{"formula": "methylated a-SiO₂ (SiOCH model) with 2.8 Si-CH₃ and 1.4 OH per nm²", "case": "reaction Ru(tmm)(CO)3 → Ru(tmm)(CO)2* + CO (Ru(tmm)(CO)3 = tricarbonyl(trimethylenemethane)ruthenium) at a full inhibitor layer of HCOOH (bound by HCOOH + OH* → CHO2* + H2O; 1.4 per nm²), 1.45 nm² cell, gas at 10 Pa", "xc": "transition-state theory on rev-vdW-DF2//r²SCAN+rVV10", "remark": "not checked against measurements; an unconfirmed saddle; one patch of a glass that a learned potential made; the slab may have a lower form; with estimated vibrations", "Arrhenius activation energy at 250 °C, relative to the adsorbed state [eV]": 1.72, "log10 k_fwd (k_fwd in s⁻¹, adsorbed reactant) at 250 °C": -3.5, "common logarithm of the rate coefficient for the reverse process (per second) at 250 °C": 9.9, "log10 of the reactive sticking coefficient at 250 °C": -18.1}
{"formula": "a-HfO₂ slab with 6.7 surface OH per nm²", "case": "reaction Hf(NMe2)4 → HfC8H24N4(H)* (in which the surface's O-H bond parts, with what it took from the surface in brackets; Hf(NMe2)4 = tetrakis(dimethylamido)hafnium) at a full inhibitor layer of methoxytrimethylsilane (bound by SiMe3(OMe) + H* → SiC3H9* + CH4O; 2.5 per nm²), 1.19 nm² cell, gas at 10 Pa", "xc": "transition-state theory on r²SCAN+rVV10", "remark": "not checked against measurements; an unconfirmed saddle; one patch of a glass that a learned potential made; with estimated vibrations", "Arrhenius activation energy at 250 °C, relative to the adsorbed state [eV]": 0.23, "log10(ν / s⁻¹) of the reaction out of the adsorbed state at 250 °C": 11.2, "log10 k_fwd (k_fwd in s⁻¹, adsorbed reactant) at 250 °C": 9.0, "lg(r_f / s⁻¹) per site, reverse reaction excluded, T = 250 °C": -1.9}
{"formula": "amorphous Si₃N₄ with surface densities of 4.3 NH₂ and 4.3 NH per nm²", "case": "reaction N-H* + Mo(NtBu)2(NMe2)2 → N-Mo(NtBu)2(NMe2)* + HNMe2 (Mo(NtBu)2(NMe2)2 = bis(tert-butylimido)bis(dimethylamido)molybdenum) at a full inhibitor layer of acetic acid (bound by AcOH + NH2* → C2H3O2* + NH3; 4.3 per nm²), 1.16 nm² cell, gas at 10 Pa", "xc": "transition-state theory on rev-vdW-DF2//r²SCAN+rVV10", "remark": "not checked against measurements; an unconfirmed saddle; crowded by its periodic images; its edge-sharing tetrahedra may be unusually reactive; one patch of a glass that a learned potential made; the slab has a lower form; with estimated vibrations", "Arrhenius activation energy at 250 °C, relative to the adsorbed state [eV]": 2.28, "log10 k_fwd (k_fwd in s⁻¹, adsorbed reactant) at 250 °C": -11.3}
{"formula": "a-Al₂O₃ slab with 7.2 surface OH per nm²", "case": "reaction OH* + CF3C2H4SH → C3H4F3S* + H2O, 1.11 nm² cell, gas at 10 Pa", "xc": "transition-state theory on ωB97M-V//r²SCAN+rVV10", "remark": "r2SCAN+rVV10 missed its lab check on sticking probabilities; a lower path may exist; one patch of a glass that a learned potential made; the slab has a lower form", "Arrhenius activation energy at 250 °C, relative to the adsorbed state [eV]": 0.99, "log10 k_fwd (k_fwd in s⁻¹, adsorbed reactant) at 250 °C": 2.5, "common logarithm of the rate coefficient for the reverse process (per second) at 250 °C": 3.0, "log10 of the reactive sticking coefficient at 250 °C": -7.0}
{"formula": "Ru(0001) (clean surface)", "case": "reaction Ru(EtCp)2 → C14H17Ru* + H* (by C-H scission; Ru(EtCp)2 = bis(ethylcyclopentadienyl)ruthenium) at a full inhibitor layer of hexanethiol (bound by HexSH → C6H13S* + ½ H2; 5.7 per nm²), 1.57 nm² cell, gas at 10 Pa", "xc": "transition-state theory on rev-vdW-DF2//r²SCAN+rVV10", "remark": "not checked against measurements; a structure isn't fully relaxed; from a constrained structure, not a true saddle; the inhibitors move aside, over an unknown barrier; with estimated vibrations", "Arrhenius activation energy at 250 °C, relative to the adsorbed state [eV]": 6.47, "log10 k_fwd (k_fwd in s⁻¹, adsorbed reactant) at 250 °C": -49.5, "log10 of the reactive sticking coefficient at 250 °C": -65.5}
{"formula": "TiN(100) (clean surface)", "case": "reaction MoOCl4 → MoOCl3* + Cl* at a full inhibitor layer of butanethiol (bound by BuSH → C4H9S* + ½ H2; 5.6 per nm²), less one molecule per cell,, 1.78 nm² cell, gas at 10 Pa", "xc": "transition-state theory on r²SCAN+rVV10", "remark": "not checked against measurements; from a constrained structure, not a true saddle; the adsorbed precursor is ionized, so this holds only at about one per cell; the inhibitors move aside, over an unknown barrier; the reference layer relaxed to a lower form; the top may be a constrained point on the way into the layer; with estimated vibrations", "Arrhenius activation energy at 400 °C, relative to the adsorbed state [eV]": 0.20, "log10(ν / s⁻¹) of the reaction out of the adsorbed state at 400 °C": 12.2, "log10 k_fwd (k_fwd in s⁻¹, adsorbed reactant) at 400 °C": 10.7, "lg(r_f / s⁻¹) per site, reverse reaction excluded, T = 400 °C": 4.1}
{"formula": "W(110) (clean surface)", "case": "reaction [C6H13S]* + HfCl4 → Cl* + [C6H13S]HfCl3 at a full inhibitor layer of hexanethiol (bound by HexSH → C6H13S* + ½ H2; 6.1 per nm²), 1.48 nm² cell, gas at 10 Pa", "xc": "transition-state theory on rev-vdW-DF2//r²SCAN+rVV10", "remark": "not checked against measurements; a higher saddle may lie on the way; an unconfirmed saddle; with estimated vibrations", "Arrhenius activation energy at 250 °C, relative to the adsorbed state [eV]": 2.49, "log10 k_fwd (k_fwd in s⁻¹, adsorbed reactant) at 250 °C": -12.2, "log10 of the reactive sticking coefficient at 250 °C": -27.9}
{"formula": "bare Mo(110)", "case": "reaction IMe → C5H7N2* + H* (by C-H scission; IMe = 1,3-dimethylimidazol-2-ylidene), 1.12 nm² cell, gas at 10 Pa", "xc": "transition-state theory on optB88-vdW//r²SCAN+rVV10", "remark": "r2SCAN+rVV10 missed its lab check on sticking probabilities", "Arrhenius activation energy at 250 °C, relative to the adsorbed state [eV]": 0.84, "log10 k_fwd (k_fwd in s⁻¹, adsorbed reactant) at 250 °C": 4.6, "common logarithm of the rate coefficient for the reverse process (per second) at 250 °C": 1.5, "log10 of the reactive sticking coefficient at 250 °C": 0.0}
{"formula": "AlN(0001) fully covered by NH₂ and NH₃ in a 3:1 ratio, one per top Al site", "case": "reaction N-H* + Ru(EtCp)2 → N-Ru(EtCp)* + EtCpH (Ru(EtCp)2 = bis(ethylcyclopentadienyl)ruthenium), 1.00 nm² cell, gas at 10 Pa", "xc": "transition-state theory on rev-vdW-DF2//r²SCAN+rVV10", "remark": "this method missed its lab check on sticking probabilities; a lower path may exist; crowded by its periodic images; the polar slab has an unscreened field", "Arrhenius activation energy at 250 °C, relative to the adsorbed state [eV]": 3.34, "log10 k_fwd (k_fwd in s⁻¹, adsorbed reactant) at 250 °C": -19.2}
{"formula": "bare C54-TiSi2(001)", "case": "reaction [C5H7O2]* + Ru(tmm)(CO)3 → [C5H7O2]Ru(tmm)(CO)2* + CO (Ru(tmm)(CO)3 = tricarbonyl(trimethylenemethane)ruthenium) at a full inhibitor layer of acetylacetone (enol) (bound by Hacac → C5H7O2* + H*; 2.6 per nm²), 1.57 nm² cell, gas at 10 Pa", "xc": "transition-state theory on r²SCAN+rVV10", "remark": "not checked against measurements; a higher saddle may lie on the way; from a constrained structure, not a true saddle; the slab has a lower form; with estimated vibrations", "Arrhenius activation energy at 250 °C, relative to the adsorbed state [eV]": 2.70, "log10(ν / s⁻¹) of the reaction out of the adsorbed state at 250 °C": 11.4, "log10 k_fwd (k_fwd in s⁻¹, adsorbed reactant) at 250 °C": -14.6, "log10 of the reactive sticking coefficient at 250 °C": -27.4}
{"formula": "Cu(111) (clean surface)", "case": "reaction Mo(MeCp)(CO)2(NO) → O* + C8H7MoNO2* (Mo(MeCp)(CO)2(NO) = dicarbonyl(methylcyclopentadienyl)(nitrosyl)molybdenum), 0.88 nm² cell, gas at 10 Pa", "xc": "transition-state theory on r²SCAN+rVV10", "remark": "this method missed its lab check on sticking probabilities; with estimated vibrations", "Arrhenius activation energy at 250 °C, relative to the adsorbed state [eV]": 0.67, "log10(ν / s⁻¹) of the reaction out of the adsorbed state at 250 °C": 12.4, "log10 k_fwd (k_fwd in s⁻¹, adsorbed reactant) at 250 °C": 6.0, "common logarithm of the rate coefficient for the reverse process (per second) at 250 °C": -5.5, "log10 of the reactive sticking coefficient at 250 °C": -0.7}
{"formula": "a-TiO₂ slab with 4.1 surface OH per nm²", "case": "reaction C6H11O* + H2O → C6H12O + OH* at a full inhibitor layer of 3-hexyne (bound by hexyne + H* → C6H11*; 2.7 per nm²), 1.46 nm² cell, gas at 10 Pa", "xc": "transition-state theory on HSE06-D3(BJ)//r²SCAN+rVV10", "remark": "r2SCAN+rVV10 missed its lab check on layers' densities and losses; one patch of a glass that a learned potential made", "Arrhenius activation energy at 250 °C, relative to the adsorbed state [eV]": 0.89, "log10 k_fwd (k_fwd in s⁻¹, adsorbed reactant) at 250 °C": 3.6, "common logarithm of the rate coefficient for the reverse process (per second) at 250 °C": 10.5, "activation energy from the local Arrhenius slope for gaseous product desorption at 250 °C [eV]": 0.53, "log10 k_des (k_des in s⁻¹) for the gaseous product at 250 °C": 12.7, "log10 of the reactive sticking coefficient at 250 °C": -6.2}
{"formula": "Cu₂O(100) with 5.6 bridging OH/nm² (model of native copper oxide)", "case": "reaction O-H* + HfCl4 → O-HfCl3* + HCl at a full inhibitor layer of bis(dimethylamino)dimethylsilane (bound by SiMe2(NMe2)2 + H* → SiC4H12N* + C2H7N; 1.4 per nm²), 1.43 nm² cell, gas at 10 Pa", "xc": "transition-state theory on r²SCAN+rVV10", "remark": "not checked against measurements; with estimated vibrations", "Arrhenius activation energy at 250 °C, relative to the adsorbed state [eV]": 1.15, "log10(ν / s⁻¹) of the reaction out of the adsorbed state at 250 °C": 13.1, "log10 k_fwd (k_fwd in s⁻¹, adsorbed reactant) at 250 °C": 2.0, "common logarithm of the rate coefficient for the reverse process (per second) at 250 °C": 10.5, "log10 of the reactive sticking coefficient at 250 °C": 0.0}
{"formula": "a-Ta₂O₅ slab with 4.7 surface OH per nm²", "case": "reaction O-H* + MoO2Cl2 → O-MoO2Cl* + HCl, 1.27 nm² cell, gas at 10 Pa", "xc": "transition-state theory on rev-vdW-DF2//r²SCAN+rVV10", "remark": "this method missed its lab check on sticking probabilities; a higher saddle may lie on the way; a lower path may exist; a proton moves first, over the path's highest saddle; includes a surface proton's move; one patch of a glass that a learned potential made; other bonds change too; the slab has a lower form; with estimated vibrations", "Arrhenius activation energy at 250 °C, relative to the adsorbed state [eV]": 0.32, "log10 k_fwd (k_fwd in s⁻¹, adsorbed reactant) at 250 °C": 9.7}